Calculated properties

r²SCAN predicts that Y12Cu5Bi (Immm) has a states at the Fermi level per eV per atom of its element (Y 4d) of 0.91, a states at the Fermi level per eV per atom of its element (Cu 3d) of 0.099, a states at the Fermi level per eV per atom of its element (Bi 6s) of 0.022 and a states at the Fermi level per eV per atom of its element (Bi 6p) of 0.11.